DFT results

[r²SCAN with HSE06 band edges] copper aluminum disulfide (CuAlS2) in No. 115, point defect Gd(Cu): N_unpaired (excluding 4f, q = +2) = 0.00, N_unpaired (excluding 4f, q = 0) = 0.00, N_unpaired (excluding 4f, q = -1) = 1, N_unpaired (excluding 4f, q = -2) = 0.00
[r²SCAN with HSE06 band edges] Tm6UO12 in No. 148, point defect U(Tm) (remark: further charges may be stable): N_unpaired (excluding 4f, q = +1) = 2